Calculations on HgPb4Te5 [#139] ((001) plane strained biaxially by -1%) with PET-MAD-S 1.6 (machine-learned potential) yield a volume of 33 Å³/atom.

With rVV10, we obtain for Ti2SiSbTe2 [#115] an elastic constant C33 of 111.4 GPa, an elastic constant C44 of 48.45 GPa and a Poisson's ratio (Hill average) of 0.268.

Calculations on PtPbO3 [#63] (keeping the BaPtO3 lattice) with LMBJ yield a mean electron effective mass of 0.80 m_e.

Calculations on HfMgSi2O7 [#5] with SCAN+rVV10 yield a volume of 11 Å³/atom.

Calculations on ordered Hf0.5Zr0.5SiO4 [#6] with DFT (r2SCAN) yield a density of 5.876 g/cm³, a mean distance to the nearest neighbour of 1.733 Å, a lattice constant a of 5.357 Å, a lattice constant b of 3.582 Å, a lattice constant c of 6.826 Å and a β of the conventional cell of 101.7 °.

With DFT (PBEsol), we obtain for Ni4Zr3 [#139] a formation energy of -0.3 eV/atom.

With DFT (r2SCAN), we obtain for cubic double perovskite ZnUBa2O6 a static dielectric constant of 21.

With DFT (r2SCAN), we obtain for FePdSe4 [R-3] a formation energy of -0.2 eV/atom.